1. Zn4CdS3Se2 [R3m]: DFT-r2SCAN formation energy from the elements -0.60 eV per atom
2. CoPtSi [P63/mmc]: DFT-PBEsol formation energy from the elements -0.50 eV per atom
3. BaBiO3 [Pm-3m]: rSCAN (remark: doubtful: it includes the strain energy of another functional's geometry) formation energy from the elements -2.01 eV per atom
4. ordered Hf0.25Zr0.75P [P3m1]: DFT-r2SCAN formation energy from the elements -1.53 eV per atom
5. ordered CGe0.25Si1.75 [P3m1]: optPBE-vdW (remark: doubtful: it includes the strain energy of another functional's geometry) formation energy from the elements 0.66 eV per atom
6. La4AlGa3O12 [P-1]: r2SCAN+rVV10 formation energy from the elements -3.20 eV per atom
7. WGaBr6 [F-43m]: PBEsol+SOC formation energy from the elements -0.57 eV per atom
8. HgMg3Se3Te [P3m1]: DFT-r2SCAN formation energy from the elements -1.10 eV per atom